Task: estimate the r2SCAN result for the (110) surface of NbNi8 [I4/mmm].
Answer: surface formation energy 2.42 J m⁻²

Task: estimate the r2SCAN result for the (211) surface of CuSn4S8 [F-43m].
Answer: surface formation energy 0.18 J m⁻²

Task: estimate the r2SCAN result for the (112) surface of Sr8Hf3Ge5O24 [I41/a].
Answer: surface formation energy 1.43 J m⁻²

Task: estimate the r2SCAN result for the (001) surface plane of Ba$_{2}$Sc$_{8}$In$_{2}$Ga$_{2}$O$_{3}$ [I4/mmm, #139].
Answer: surface formation energy 0.22 J m⁻²

Q: What does r2SCAN+rVV10 give for the (0001) surface plane of CsC$_{6}$ [R$\bar{3}$m, #166]?
A: The surface formation energy is 0.32 J m⁻².

Task: estimate the r2SCAN result for the (201) surface of Os4GeSi3 [P21].
Answer: surface formation energy 2.23 J m⁻²

Q: What does r2SCAN give for the (100) surface plane of MgIr$_{2}$S$_{4}$ [Fd$\bar{3}$m, #227]?
A: The surface formation energy is 1.10 J m⁻².

Q: What does r2SCAN give for the (21$\bar{3}$0) surface plane of Ag$_{5}$Al [P$\bar{6}$2m, #189]?
A: The surface formation energy is 1.04 J m⁻².

Q: What does r2SCAN+rVV10 give for the (0001) surface plane of PrSiC$_{6}$ [P6/mmm, #191]?
A: The surface formation energy is 0.25 J m⁻².

Q: What does r2SCAN+rVV10 give for the (112) surface plane of K$_{2}$SeCl$_{4}$ [I4/mmm, #139]?
A: The surface formation energy is 0.20 J m⁻².

Q: What does r2SCAN give for the (001) surface plane of Sn(PO$_{4}$)(OH)·H$_{2}$O [P$\bar{1}$, #2]?
A: The surface formation energy is 0.35 J m⁻².

Task: estimate the r2SCAN+U result for the (01$\bar{1}$5) surface plane of BaMgNi$_{3}$O$_{8}$ [R$\bar{3}$m, #166] (spin-unpolarized) (remark: may be polar).
Answer: surface formation energy 1.23 J m⁻²